Formula	Space group	System	Method	Result
BaBiO(BO3)	C2/m	T = 300 K	r²SCAN	v_median of heat carriers along the axis of largest κ 1.9 km/s; median relaxation time of heat-carrying phonons along the highest-κ direction 5.1 ps
BiMgO2F	P4mm	T = 300 K	r2SCAN+rVV10	median v_g of heat-carrying phonons along the direction of lowest κ 1.6 km/s; median relaxation time τ of the heat carriers in the most thermally resistive direction 51 ps